Computed values

Q: What does r²SCAN+U give for SmFeO3 (R3c)?
A: The largest longitudinal piezoelectric strain coefficient is 47.0 pC/N, the largest longitudinal piezoelectric stress coefficient is 6.18 C/m², the largest transverse coefficient e31,f of a clamped film is 2.56 C/m², the hydrostatic piezoelectric coefficient is 33.5 pC/N, the least principal strain coefficient in a field along the polar axis is -6.7 pC/N and the largest piezoelectric shear coefficient is 40.0 pC/N.

Q: What does r²SCAN+U give for Na4CrSbO6 (C2)?
A: The largest longitudinal piezoelectric strain coefficient is 1.4 pC/N, the largest longitudinal piezoelectric stress coefficient is 0.27 C/m², the largest transverse coefficient e31,f of a clamped film is 0.26 C/m², the hydrostatic piezoelectric coefficient is 0.4 pC/N, the least principal strain coefficient in a field along the polar axis is -1.1 pC/N and the largest piezoelectric shear coefficient is 3.4 pC/N.

Task: estimate the r²SCAN+U result for rhombohedral BiFeO3 (R3c).
Answer: largest longitudinal piezoelectric strain coefficient 86.3 pC/N, largest longitudinal piezoelectric stress coefficient 4.97 C/m², largest transverse coefficient e31,f of a clamped film 5.82 C/m², hydrostatic piezoelectric coefficient 27.9 pC/N, least principal strain coefficient in a field along the polar axis 5.4 pC/N and largest piezoelectric shear coefficient 166.8 pC/N